Computed values

## clean RuO2(110), reaction H2 → H* + H* (dissociative adsorption), 1.18 nm² surface cell
r2SCAN+rVV10 results
remark: r2SCAN+rVV10's magnetism here may be an artefact
net charge of the reacting Ru atom from Bader analysis of the transition state: 1.68 e
net charge of the reacting O atom from Bader analysis of the transition state: -0.91 e